{"formula": "O vacancy at the 180° domain wall on (100) in polar orthorhombic (Pca2₁) ZrO2", "case": "with the tetragonal pattern reversed and the polar layers in register, charge 0, defect at (0.25, 0.75, 0.25) of the non-polar parent's cell, 3-fold O site, one defect per 51 Å² of wall, wall moving with oxygen crossing the cation plane", "xc": "PBEsol on r²SCAN+rVV10 geometries", "remark": "not checked against measurements; the wall slides freely from some places", "overall DW propagation barrier across the defect site (easier direction) [eV]": 0.426, "highest overall energy barrier for domain-wall motion past the defect in the harder direction [eV]": 0.460}
{"formula": "Al_Hf–V_O complex at the head-to-tail 90° (011) domain wall in orthorhombic Pca21 Hf0.5Zr0.5O2", "case": "a twin that exchanges b and c, by the operation (a,c,b), cations ordered in planes that alternate along a, charge +1, defect at (0, 0, 0) and (0.25, -0.25, -0.25) of the non-polar parent's cell, 3-fold O site, one defect per 75 Å² of wall, wall moving with oxygen staying in its cation tetrahedron", "xc": "LDA on r²SCAN+rVV10 geometries", "remark": "not checked against measurements; the periodic cell distorts the wall's potential step; the wall slides freely from some places; only estimated from the clean wall's barrier; uncorrected for its images' field, which can attract the wall", "overall DW propagation barrier across the defect site (easier direction) [eV]": 0.795, "highest overall energy barrier for domain-wall motion past the defect in the harder direction [eV]": 0.795}
{"formula": "O vacancy at the 180° domain wall on (100) in polar orthorhombic (Pca2₁) HfO2", "case": "with the tetragonal pattern kept and the polar layers in register, charge +2, defect at (0.25, 0.75, 0.25) of the non-polar parent's cell, 3-fold O site, one defect per 51 Å² of wall, wall moving with oxygen staying in its cation tetrahedron", "xc": "LDA on r²SCAN+rVV10 geometries", "remark": "not checked against measurements; the defect changes its form as the wall passes; a layer can be half reversed, so the wall's places are only nominal; the wall slides freely from some places; the fixed cell favours places midway through a step; depends on the cell's width; a well on the path isn't counted; uncorrected for its images' field, which can attract the wall", "overall DW propagation barrier across the defect site (easier direction) [eV]": 0.965, "highest overall energy barrier for domain-wall motion past the defect in the harder direction [eV]": 0.972}
{"formula": "Y in place of Zr paired with a vacancy of O at the 180° domain wall on (010) in polar orthorhombic (Pca21) ZrO2", "case": "with the tetragonal pattern kept and the polar layers in register, charge +1, defect at (0, 0, 0) and (0.25, -0.25, 0.25) of the non-polar parent's cell, 3-fold O site, one defect per 54 Å² of wall, wall moving with oxygen staying in its cation tetrahedron", "xc": "r²SCAN+rVV10", "remark": "not checked against measurements; the defect's form is only metastable; the wall slides freely from some places; uncorrected for its images' field, which can attract the wall", "overall DW propagation barrier across the defect site (easier direction) [eV]": 0.549, "highest overall energy barrier for domain-wall motion past the defect in the harder direction [eV]": 0.597}